[DD-PBE0 on HSE06 geometries] bixbyite In2O3, N-vacancy pair (N_O–V_In), charge +1, spin 1/2, on the In site with 6 O at a mean 2.19 Å, about C1 symmetry, nucleus: In with 6 O at 2.11 to 2.39 Å, 3.55 Å from the atom with the most spin (remark: this charge is never the stable one): quadrupole coupling eQVzz/h of ¹¹⁵In = 268 MHz, net spin on the atom (in its Voronoi cell) = 0.002 electrons